| Formula | Space group | System | Functional | Remark | E_f [eV per atom] | lab value |
|---|---|---|---|---|---|---|
| monoclinic In2Ga2Se3Te | Pm | - | vdW-DF2 | - | -0.47 | - |
| tetragonal TaMn5Al4 | P4/mmm | - | DFT-HSE06 | doubtful: it includes the strain energy of another functional's geometry | 0.12 | - |
| LiGaSe2 | I-42d | - | AM05 | doubtful: it includes the strain energy of another functional's geometry | -0.88 | - |
| Pt2Cu3 | P42/m | - | vdW-DF-C09 | doubtful: it includes the strain energy of another functional's geometry | -0.08 | - |
| tetragonal CuInSn | P4/nmm | - | N12 | - | -0.01 | - |
| triclinic Cu4Ge2SeS5 | P1 | - | r2SCAN+D3(BJ)-ATM | - | -0.43 | - |
| monoclinic HfTa2TiSe8 | Cm | isolated sheet, 1 monolayer | rVV10 | - | -0.83 | - |
| monoclinic Sn2Ge3S2Se3 | Cm | - | TM | doubtful: it includes the strain energy of another functional's geometry | -0.31 | - |
| tetragonal Cs2AlH4F | P4/mmm | - | DFT-HSE06 | - | -0.86 | - |
| HfZrSn | P-62m | - | DFT-r2SCAN | - | -0.49 | - |
| tetragonal CsCo2P2 | I4/mmm | - | SevenNet-0 (machine-learned potential) | - | -0.63 | - |
| monoclinic BaH2O7Cl2 | C2/c | - | DFT-PBEsol | - | -0.95 | formation enthalpy = -1066 kJ/mol (298.15 K) |
| monoclinic LaY6LuSi8 | Cm | - | DFT-HSE06 | - | -0.88 | - |
| tetragonal Ti5SbP2 | I4/mcm | - | WC | doubtful: it includes the strain energy of another functional's geometry | -1.06 | - |
| tetragonal Hf5Co4Zn | P4/mmm | - | DFT-PBEsol | - | -0.34 | - |
| tetragonal V2Ru4GaSi | P4_2/mmc | - | DFT-r2SCAN | - | -0.54 | - |